DFT results

According to GFN1-xTB (tight binding), W2Mo2S3Se5 (space group Cm) has a calculated smallest valence-to-conduction band gap at the same k-point of 1.541 eV.